Simulation summary

RPBE run on C at the asymmetric 33.6° grain boundary (-2 -13 5)/(-3 -3 2) (Σ33) in bcc Mo, minimum-energy arrangement found, solute density 1.43 atoms nm⁻² (remark: not checked against measurements) finished: segregation energy from its most stable site in bulk Mo (negative if bound) (mean per solute atom) = -2.16 eV